| compound | system | theory | remark | result |
|---|---|---|---|---|
| monoclinic hafnium dioxide | Re substitutional on Hf (Re_Hf), μ_tot(q = 0) = 3 μB, μ_tot(q = -1) = 2 μB | r²SCAN | this method missed its lab check | (-/0) acceptor level above the valence band 3.93 eV; (-/0) acceptor level below the conduction band 0.66 eV |
| Cl-terminated Si(111) with one Cl per top-layer Si atom | etch step (*Si)3SiCl + HCl(g) → (*Si)2SiCl2 + *SiH (HCl breaking the Si-Si back bond), periodic surface cell, 1.15 nm² in area | transition-state theory on rev-vdW-DF2//r2SCAN+rVV10 | r2SCAN+rVV10 missed its lab check on barriers; other bonds change too | lg(r/s⁻¹) per free surface site at 25 °C, starting from the gas at a pressure of 1 Torr -42.1; lg(r/s⁻¹) per free surface site at 250 °C, starting from the gas at a pressure of 1 Torr -23.0; lg(r/s⁻¹) per free surface site at 600 °C, starting from the gas at a pressure of 1 Torr -12.8; log10 k (k in s⁻¹) at 25 °C, starting from the adsorbed state -35.4 |
| O-precovered Ru(0001) (0.25 ML, hcp sites, 2×2) | surface Ru atom (bonded to H and 9 Ru; 1.2 Å below the adsorbate-free surface's top heavy atom) beside the adsorbed product of the step SiMe3(NMe2) → SiMe3* + NMe2*, adsorption density 0.99 nm⁻² | r2SCAN on r2SCAN+rVV10 geometries | the product may have lower forms | ground-state q_Bader(Ru) 0.03 e; net Bader charge of the core-ionized ruthenium atom, core-hole charge included -0.25 e |
| V_O defect in amorphous In-Ga-Zn oxide, In/Ga/Zn = 1/1/4 | site average | DD-PBE0 | a learned potential made the glass; not checked against measurements; in r2SCAN it would probably ionise first at most sites; a larger cell would probably lower r2SCAN's barrier at most sites | lowest single-hop barrier, charge 0, vacancy moving 1.97 eV |